Calculated properties

Calculations on the W(CH3)6/H2O thermal ALD process for W on W(110) (doses: 10 Pa for 2 s then 100 Pa for 10 s, with 5 s purges) with a mean-field microkinetic model on optB88-vdW//rev-vdW-DF2 (worse than guessing on published processes) (remark: this model missed its lab check; the model has no sink for the precursor's carbon, so any that stays limits growth; saturation is unsure, as dense layers rebuild the surface; self-limited growth) yield a net W growth per cycle (400 °C) of 1.8 atoms/nm².